Simulation summary

SrMg4Ag2 in P4_2/mnm, (001) facet, 11.4 Å thick film by r²SCAN => surface energy 0.83 J/m²
Au2CuSn in R3m, Pt incorporated on the Au sublattice (10-fold site), 1 of 16 replaced by PBEsol => density of states within about 0.4 eV of the Fermi level 0.355 states/eV per atom
BaRh3B2 in P6/mmm by PBEsol => density of states within about 0.4 eV of the Fermi level 0.305 states/eV per atom
BaScAuTe3 in Cmcm by optPBE-vdW => energy of formation -1.16 eV per atom
NaInSb in P1, Sn substituting for Sb (8-fold site), 1 in 12 by r2SCAN+SOC (remark: doubtful: it includes the strain energy of another functional's geometry) => substitution energy 0.77 eV
Co2AlGe2, (0001) thin film, ~9 Å thick, indexed on the ordered crystal's axes, outermost Ge replaced by Ga by PBEsol => calculated band gap 0.00 eV
Ru3Co2NiCu2 in C222, Pt incorporated on the Ru sublattice (next to 4 Co, 4 Cu and 4 Ru), 1 of 12 replaced by r²SCAN => density of states within about 0.4 eV of the Fermi level 0.988 states/eV per atom, spin polarisation near the Fermi level -14.62 %, net spin moment of the cell 22.17 μB, largest spin moment on one atom 1.842 μB
Ti2Ru3IrAl2 in P4/mmm, neutral Ru antisite on the Ti site, 32-atom supercell, referenced to the pure elements by LDA (remark: doubtful: it includes the strain energy of another functional's geometry) => defect formation energy 2.67 eV
VIr5 in Amm2 by SCAN+rVV10 => density of states within about 0.4 eV of the Fermi level 0.804 states/eV per atom
NaAgCl6 in P-1, neutral Li interstitial, 32-atom cell by BEEF-vdW => net spin moment of the cell 0.998 μB, largest spin moment on one atom 0.206 μB
YRuIrSi2 in I-4m2 by HISS => density of states within about 0.4 eV of the Fermi level 0.245 states/eV per atom
zinc metasilicate in R32, neutral Si-site vacancy, 40-atom supercell, referenced to the pure elements by r²SCAN => defect formation energy 11.92 eV
CoNi4Al3 in Cmmm by SevenNet-0 (machine-learned potential) => bulk modulus 164 GPa
ordered InTe0.5Se0.5 in R-3m, neutral Te antisite on the In site, cell size N_atoms = 28 by r²SCAN => mean outward shift of the defect site's first shell of neighbours 0.132 Å, largest shift of a host atom 0.191 Å
CuPt2NiAl4 in Pmmm by HSE06 => calculated band gap 0.00 eV
baryte (barium sulfate) by SevenNet-0+D3(BJ) (machine-learned potential) => energy of formation -2.41 eV per atom [experimental value: formation enthalpy -1473.2 kJ/mol, or -2.5448 eV/atom (baryte)]